Calculated properties

Al(N(CH3)2)(CH3)2 adsorbed on Al-terminated D023-ZrAl3(110); rev-vdW-DF2 (remark: some starts fell apart, so it may be short-lived); shortest bond between an Al atom of the adsorbate and an Al atom of the surface: 2.60 angstrom; shortest adsorbate-to-substrate Al–Zr bond distance: 3.06 angstrom; shortest adsorbate-to-substrate C–Al bond distance: 2.21 angstrom; shortest adsorbate-to-substrate N–Al bond distance: 1.99 angstrom; longest Al–C bond in the adsorbed species: 2.21 angstrom; r(Al–N) within the adsorbate: 2.00 angstrom
AlFI2 on the Al-terminated (100) surface of NiAl; rev-vdW-DF2; shortest bond between an Al atom of the adsorbate and an Al atom of the surface: 2.54 angstrom; shortest adsorbate-to-substrate I–Al bond distance: 2.73 angstrom; r(Al–F) within the adsorbate: 1.67 angstrom; r(Al–I) within the adsorbate: 2.78 angstrom